DFT results

crystal, symmetry, system, theory, computed E_gap [eV]
W2MoS4Se2, "P3m1, trigonal", +2% uniaxial strain along [0001], HSE06@PBE, 1.28